Simulation summary

Task: estimate the HSE06 result for CuAlSTe (Pmm2, no. 25).
Answer: ΔE vs. I212121 order 15.83 meV atom⁻¹

Q: What does r2SCAN give for AgInTeSe (Cc, no. 9) (P1 order with 67% unlike pairs)?
A: The ΔE vs. I212121 order is -4.551 meV atom⁻¹.